Q: What does PBE0-D3(BJ)/SMD//B3LYP-D4 with no outer waters give for the exchange equilibrium [Ge(C2H3O2)(OH)5]^2- + C2H4O2 <=> [Ge(C2H3O2)2(OH)4]^2- + H2O in aqueous medium (ligand, in any protonation state: acetate) (remark: not checked against measurements, and ωB97M-V/SMD's mean absolute error on binding constants is 9.3 log units)?
A: The decimal logarithm of the equilibrium constant K at 25 °C is 4.1.

Q: What does r²SCAN give for InN (P63mc) with Te on 2.78% of the N sites (8.9×10²⁰ cm⁻³) (periodic array of neutral dopants, at the undoped r2SCAN lattice, no spin-orbit coupling) (remark: the same calculation in HSE06 missed its lab check)?
A: The c-axis optical effective mass of the undoped host at the same electron density in the rigid-band approximation is 0.402 m_e and the optical effective mass perpendicular to the c axis (undoped host, rigid bands, same electron concentration) is 0.440 m_e.

Q: What does RPBE//rev-vdW-DF2 give for CH3CH2OH(ads) → CH3CHOH(ads) + H(ads) on Mo(110) at an I precoverage of 5.3 nm⁻² (slab area 1.12 × 10⁻¹⁴ cm² per cell) (remark: not checked against measurements; the layer rearranges into a higher form than its reference, and a lower one may exist)?
A: The surface reaction energy ΔE, each adsorbate in its own cell is 0.82 eV.

Task: estimate the harmonic transition-state theory on r²SCAN+rVV10//rev-vdW-DF2 result for the reaction AlH(CH3)2* → Al(CH3)2* + H* on Al-terminated γ-TiAl(110) precovered with 17.5 F per nm² (slab area 1.37 × 10⁻¹⁴ cm² per cell) (remark: the same calculation in rev-vdW-DF2 missed its lab check on clean surfaces' barriers; the surface itself rearranges; the layer has a lower arrangement that the search missed; the barrier may be too high, as the path starts above the reactants' lowest state; the layer rearranges into a higher form than its reference, and a lower one may exist; the search may have missed a lower arrangement of the layer; may include a further rebuilding of the surface; the slab's lower magnetic state isn't used).
Answer: log10 of the backward rate constant in site⁻¹ s⁻¹ at 300 °C and unit coverages -4.9

Task: estimate the LAK on r²SCAN geometries result for P-4m2 Si3Ge with 0.521% of the Si atoms replaced by P (1.9×10²⁰ cm⁻³) (ordered alloy, periodic neutral dopants, site beside 4 Si, r2SCAN lattice of the undoped material, site symmetry -42m, SOC not included) (remark: not checked against measurements; another form is close in energy, and other methods may prefer it).
Answer: root-mean-square matrix element for electron scattering by dopants, multiplied by the cell volume, at wavevector transfer 0.40 Å⁻¹ and 0.20 eV from the band edge 24 eV Å³

Q: What does DD-PBE0 on HSE06 geometries give for Nb on Hf's site next to interstitial H in monoclinic HfO2 (space group P21/c) (charge +1, spin 1/2, about C1 symmetry, nucleus: Hf with 7 O at 2.04 to 2.24 Å, 3.41 Å from the atom with the most spin) (remark: hardly checked against measurements for such a metal; the isotropic part lacks core polarization)?
A: The ¹⁷⁷Hf isotropic hyperfine parameter a_iso is 8.36 MHz and the ¹⁷⁷Hf anisotropic hyperfine parameter b (A∥ = a + 2b) is 0.26 MHz.

Task: estimate the DD-r²SCAN result for the Cu-In pair (Cu_{Zn}–In_{Zn}) in zinc oxide (ground-state structure at each charge state q) (remark: not checked against measurements).
Answer: lowest principal elastic dipole moment at charge +1 and E_F = E_v (positive sign: defect expands the lattice) 5.4 eV, intermediate principal value of the elastic dipole tensor (positive = expansive) for charge state +1, Fermi level at the VBM 8.0 eV and highest principal component of the elastic dipole tensor, P_max (charge state +1, Fermi level at the valence band maximum, positive for expansion of the host) 10.5 eV

Task: estimate the harmonic transition-state theory on rev-vdW-DF2 result for the reaction SiF2N(CH3)2* → N(CH3)2* + SiF2* on Si-terminated HfSi(210) (axes b < c < a) (remark: this method missed its lab check on barriers).
Answer: base-10 logarithm of the forward reaction rate constant in s⁻¹ at 200 °C 6.8, base-10 logarithm of the forward reaction rate constant in s⁻¹ at 300 °C 8.0, base-10 logarithm of the forward reaction rate constant in s⁻¹ at 400 °C 8.9 and log10 of the backward rate constant in site⁻¹ s⁻¹ at 300 °C and unit coverages 11.5

Task: estimate the binary-encounter-Bethe (BEB) theory on Hartree-Fock orbitals with an ωB97M-V threshold result for gaseous SnOI2 (name: diiodooxotin) (remark: not checked against measurements).
Answer: electron-impact total ionization cross section (TICS) at 10 eV 0.0752 Å² and electron-impact total ionization cross section (TICS) at 12 eV 0.801 Å²

Task: estimate the r²SCAN+rVV10 result for initially bare Al(100), after adsorbing 12.6 Br per nm² (1.27 nm² cell) (remark: a rebuilt layer, which a real surface needn't reach).
Answer: average Bader charge on added Br atoms coordinated to 1 Al -0.79 e and average Br-Al distance for added Br with 1 bonded Al neighbors 2.256 Å

Task: estimate the B2GP-PLYP-D3(BJ)//ωB97X-D3(BJ) result for the gas-phase ion-pair formation e⁻ + Mo(CO)5(py) → Mo(CO)4(py)⁻ + CO⁺ + e⁻ (py: pyridine) (remark: not checked against measurements).
Answer: thermochemical threshold E_th(0 K) 14.50 eV

Q: What does PBEsol give for the band of the O-H stretch of OH bonded to Si (one mode per cell) at the reacting site before the step Sn-O-H* + HfCl4 → Sn-O-HfCl3* + HCl (earlier: SnCl4 binds at O-H and loses Cl as HCl, then H2O replaces the grafted group's Cl with OH, releasing HCl (three times)) on SiO2(101) (α-cristobalite, 4.9 single silanols/nm²) (computational cell 1.6 nm² in area) (remark: such values missed their lab check in r2SCAN+rVV10)?
A: The ω_harm is 3688 1/cm.

Q: What does r²SCAN+rVV10 give for the band of the C-H stretch of CH3 bonded to N (the higher in wavenumber of 2 such; 2 modes per cell) at the reacting site before the step NMe2* → NMe* + CH3* (earlier: NMe2 is adsorbed alone) on Ru(0001) with no preadsorbed species (computational cell 1.0 nm² in area) (remark: such values missed their lab check in r2SCAN+rVV10)?
A: The lowest harmonic frequency in the band is 2978 1/cm and the position of the band's highest-lying mode in the harmonic approximation is 2983 1/cm.

Task: estimate the LAK on r²SCAN geometries result for an O atom (bonded to 2 Ga and 1 Zn; 3.06 Å from the defect) at interstitial H (charge -1; as a hydroxyl; nearest metals Ga at 2.5 Å, Zn at 2.6 Å, Ga at 2.7 Å, Zn at 2.7 Å and Zn at 2.9 Å) in amorphous Ga-Zn oxide (Ga:Zn = 2:1) (remark: such values missed their lab check; a learned potential made the glass; metals trap two of the electrons; includes a lasting rearrangement of the glass).
Answer: NQCC C_Q for ¹⁷O 4.55 MHz

Q: What does DD-r²SCAN + one-dimensional multiphonon theory with HSE06 coupling give for Cu in an interstitial position (Cu_{i}) in alpha-alumina (space group No. 167) (spin magnetic moments of 0 and 1 μB in charge states +1 and 0, respectively) (remark: one charge is never the lowest (negative U); from an extrapolated curve; other routes probably dominate; near or past the s-wave limit, so it only shows fast capture; such values missed their lab check badly, and real capture can be far faster)?
A: The σ_n(T = 300 K) for direct multiphonon capture of an electron at a defect of charge +1 is 1.2e-13 cm².

Q: What does r²SCAN give for C11b-WSi2 (114)[1-10] STGB with interstitial F (one impurity atom per 0.82 nm²) (remark: not checked against measurements; on the faces it's nearly two separate defects)?
A: The Rice-Wang embrittlement energy per solute atom, signed negative for embrittlers and positive for cohesion enhancers, solute at its lowest-energy site on either fracture surface is -3.90 eV and the change in work of separation per area, solute in the most favourable surface site on either side of the fracture is -0.77 J m⁻².

Q: What does r²SCAN give for an added P atom in a-Ru80P20 (optimized from starting points in the largest free-volume pockets, avg. over sites) (remark: a learned potential made the glass)?
A: The Bader effective charge of P at the easiest hop's saddle, positive for electron loss is -0.11 e, the QTAIM atomic volume of P at the saddle point of the hop with the smallest migration barrier is 12.0 Å^3, the m_P at the transition state (TS) of the lowest-barrier hop is 0 μB and the d_NN(P) at the saddle point of the lowest-barrier hop is 2.25 Å.

Q: What does transition-state theory with Eckart tunneling on ωB97M-V//ωB97X-D3(BJ) give for the gas-phase abstraction Ru(CH3)Cp(CO)2 + NH2 → Ru(CH2)Cp(CO)2 + NH3 (remark: not checked against measurements)?
A: The log10 k_HPL at 100 °C (k in cm³/molecule/s) is -15.5, the log10 k_HPL at 200 °C (k in cm³/molecule/s) is -15.1, the log10 k_HPL at 300 °C (k in cm³/molecule/s) is -14.8 and the log10 k_HPL at 400 °C (k in cm³/molecule/s) is -14.5.

Task: estimate the HSE06 on r²SCAN geometries result for an O atom (bonded to 2 In and 1 Ga; 3.24 Å from the defect) at an O vacancy (charge 0; the missing O was bonded to 2 In and 1 Ga; nearest metals Ga at 1.4 Å, In at 2.0 Å, In at 2.0 Å, Ga at 3.1 Å and Zn at 3.1 Å) in InGaZnO4 in a low-density amorphous state at 4.75 g/cm³ (remark: such values missed their lab check; a learned potential made the glass).
Answer: NQCC C_Q for ¹⁷O 5.46 MHz

Q: What does ωB97X-D3(BJ) give for the gas-phase abstraction Sc(Me-amd)Cp2 + CH3 → Sc(CH3NC(CH2)NCH3)Cp2 + CH4 (Me-amd: N,N'-dimethylacetamidinate)?
A: The length of the reacting C–H bond in the first reactant is 1.10 Å, the Mayer bond order in reactant 1 of the C–H bond involved in the reaction is 0.94, the net charge on the Sc atom in reactant 1 by Hirshfeld partitioning is 0.42 e and the C Hirshfeld charge (reaction site, first reactant) is -0.10 e.

Q: What does ωB97M-V/SMD//B3LYP-D4 give for Si–O bond cleavage in Si(OH)3-OAs(OH)2 (a cluster model of As-doped oxide) by H2PO4⁻ in aqueous solution (3 added explicit waters, c(etchant) = 1 mol/L, along the associative path) (remark: this method missed its lab check)?
A: The G_rel of the reactant complex (RC) at 25 °C, with the infinitely separated reactants set to zero is 5.0 kJ/mol, the activation free energy from the separated reactants to the first transition state (Si–O bond formation) at 25 °C is 41.8 kJ/mol, the G_rel of the intermediate (adduct, 25 °C, separated reactants as reference) is 33.4 kJ/mol, the Gibbs free energy ΔG at 25 °C of the second transition state, in which the Si–O bond breaks and H is transferred, referenced to infinitely separated reactants is 56.7 kJ/mol and the Gibbs free energy change from the separated reactants to the product complex at 25 °C is 1.2 kJ/mol.

Q: What does transition-state theory on HSE06-D3(BJ)//r²SCAN+rVV10 with a ωB97M-V cluster correction give for the reaction Si-H* + AlMe2Cl → Si-Me* + AlHMeCl (ligand's swap with surface hydrogen) on Si(100)-(2×1), with one H on each dimer atom (1.18 nm² cell) (remark: not checked against measurements)?
A: The lg(k/s⁻¹) for passage over the barrier from the adsorbed state at 300 °C is 0.5 and the lg(k/s⁻¹) for passage over the barrier from the adsorbed state at 400 °C is 2.1.

Task: estimate the HSE06 result for the S-vacancy pair (S_{N}–V_{Ga}) in gallium nitride (ground-state structure at each charge state q) (remark: not checked against measurements).
Answer: E(0/−) - E_VBM 1.52 eV, dε(0/-1)/dP, referenced to the VBM -1 meV/GPa and ∂(E_CBM − ε(0/-1))/∂P 39 meV/GPa

Task: estimate the optB88-vdW//rev-vdW-DF2 result for atomic H on Al–Rh-terminated RhAl(110) in the presence of 7.9 adsorbed CH3 per nm² (slab area 1.01 × 10⁻¹⁴ cm² per cell) (remark: the same calculation in rev-vdW-DF2 missed its lab check on clean surfaces).
Answer: ΔE_f (vs. H2(g)) -0.09 eV and change in adsorption energy relative to the clean surface (positive = weaker binding) 0.34 eV

Q: What does r²SCAN on r²SCAN+rVV10 geometries give for the reaction Zn-O + H2O → Zn-OH + H-O of one molecule with one Zn-O bond in amorphous ZnSnO3 network (one scissile bond of 2.01 Å picked for a low-energy TS, attacked Zn centre bearing 4 O, departing O bearing 2 Sn and 1 Zn at 98° and 132° to the scissile bond) (remark: not checked against measurements; a learned potential made the glass; other bonds change too; the search is unsure in glasses with a metal; includes a lasting rearrangement of the glass)?
A: The pre-reactive complex energy relative to the separated reactants (free molecule and empty glass) is -0.27 eV.

Task: estimate the RPBE result for diffusion of the Si self-interstitial along the coincidence interface of Si-terminated NiSi2(111) with Ta-terminated WC-type TaN(0001) (matched at 7:12 surface cells, rotated by 10.9°, TaN strained by -1% and -1%) (remark: the same calculation in r2SCAN missed its lab check; an idealized interface; the defect's lowest form includes an antisite, and might come apart).
Answer: segregation energy relative to the same defect in bulk NiSi2 (negative = favourable) -3.00 eV

Q: What does PBE0-D3(BJ)/SMD//B3LYP-D4 give for the aqueous cleavage of the Si-O bond of Si(OH)3-OSO2OH (a cluster model of SiO2 in sulfuric acid) by H3PO4 with H3O⁺ (3 further explicit waters, etchant at 1 mol/L, its parts already together, associative path) (remark: this method missed its lab check)?
A: The G_rel of the reactant complex (RC) at 25 °C, with the infinitely separated reactants set to zero is -22.4 kJ/mol, the Gibbs free energy of the first transition state (Si-O bond formation and H transfer) relative to the separated reactants at 25 °C is 25.6 kJ/mol, the ΔG of the first intermediate (adduct) vs. separated reactants at 25 °C is 15.7 kJ/mol, the relative Gibbs energy of TS2 (hydrogen transfer, 25 °C, separated reactants as zero) is 9.1 kJ/mol, the Gibbs free energy of the second intermediate (adduct) relative to the separated reactants at 25 °C is 4.1 kJ/mol and the Gibbs energy ΔG of the Si–O bond-breaking transition state TS3 at 25 °C referenced to infinitely separated reactants is 7.1 kJ/mol.

Task: estimate the ωB97M-V/C-PCM//B3LYP-D4 result for the cleavage of the B–O bond in the borosilicate glass model cluster B(OH)2–OSi(OH)3 by aqueous F⁻ (6 added explicit waters, c(etchant) = 1 mol/L, along the associative path) (remark: this method missed its lab check; the change with temperature is unreliable).
Answer: log10(k_Eyring/s⁻¹) per bond at 80 °C with 1 mol/L etchant 4.4

Task: estimate the RPBE//rev-vdW-DF2 result for CN on CHC/Ir(211) at a precoverage of 3.7 CHC/nm² (slab area 1.09 × 10⁻¹⁴ cm² per cell) (remark: the same calculation in rev-vdW-DF2 missed its lab check on clean surfaces; the search may have missed a lower arrangement of the layer).
Answer: E_form (ref. CH4(g), NH3(g), H2(g)) 2.54 eV and change in adsorption energy relative to the clean surface (positive = weaker binding) 0.22 eV

Q: What does PBEsol on rescaled r²SCAN geometries give for a suspended (110)-oriented film, 1.82 nm in thickness, of titanium disilicide (space group No. 63) (32-atomic-layer slab with two Si-terminated surfaces, each cleaved 0.40 Å above the underlying Si layer)?
A: The N(E_F) is 0.330 states/(eV atom).

Q: What does TASK give for an Al vacancy near the interface of a SiO2 layer on the polar faces of Al0.25Ga0.75N (0.6 Å into the Al0.25Ga0.75N from interface 1, the metal face, (0001), of Al0.25Ga0.75N against SiO2, at a site bonded to 3 N + 1 O) (remark: one site in one model; a metastable level in HSE06; includes a wider rearrangement of the stack; a broken-symmetry spin state; the same calculation in HSE06 missed its lab check)?
A: The E_t − E_v (+1/0), Al0.25Ga0.75N is 1.36 eV.

Task: estimate the r²SCAN result for a Pd substitutional on Nb (Pd_{Nb}) in niobium nitride (space group No. 187).
Answer: net Bader charge of palladium 0.03 e, μ(Pd) 0 μB, Ω_rel 0.5 Å^3, shortest palladium-nitrogen distance 2.38 Å and shortest palladium-niobium distance 2.80 Å